Computed values

Calculations on ordered Ga₀.₅Al₁.₅O₃ in R3̄, rhombohedral with LDA (remark: doubtful: it includes the strain energy of another functional's geometry) yield a configurational energy (R3 ordering taken as zero) of 2.896 meV atom⁻¹.